Computed values

Compound; Symmetry; Case; Theory; Nearest-neighbour F–Zn distance, charge state +1 [Å]; Nearest-neighbour F–Zn distance, charge state -1 [Å]
Zn4SeS3; P-43m; interstitial F, an ordered alloy; DD-RSH-CAM; 1.92; 2.14